compound, symmetry, theory, density of states within about 0.4 eV of the Fermi level [states/eV per atom]
Ti6InBi, Pm-3, vdW-DF-cx, 1.509